Simulation summary

Crystal, Space group, System, Method, Result
L12 GaFe3, -, -, PBE, incompressibility 171 GPa
ZrNbN2, P3m1, -, LDA, volume 13.7 Å³ per atom
SiWO5, I4mm, -, PBEsol, volume 14.8 Å³ per atom
SnGeSi8C10, Pm, shear strain of +3.6% between the [001] and [010] directions, PBEsol, "theoretical direct gap Eg,dir 1.005 eV"